Q: What does DD-RSH-CAM give for the point defect Cl(Sb) in aluminum antimonide (AlSb) (space group F-43m)?
A: The distance from the Cl atom to its nearest neighbour, Al (charge +2) is 2.42 Å, the displacement of the Cl atom from the lattice site (charge +2) is 0.41 Å, the distance from the Cl atom to its nearest neighbour, Al (charge 0) is 2.39 Å, the displacement of the Cl atom from the lattice site (charge 0) is 1.10 Å, the distance from the Cl atom to its nearest neighbour, Al (charge -2) is 2.17 Å and the displacement of the Cl atom from the lattice site (charge -2) is 1.49 Å.

Q: What does hybrid DFT (HSE06) give for Cl on O's site in MgAl2O4 spinel (space group Fd-3m)?
A: The distance from the Cl atom to its nearest neighbour, Al (charge +1) is 2.30 Å and the displacement of the Cl atom from the lattice site (charge +1) is 0.42 Å.